MnWP2O8 in P2_1/m, #11 by PBE+U → mean atomic volume 12.9 Å³ per atom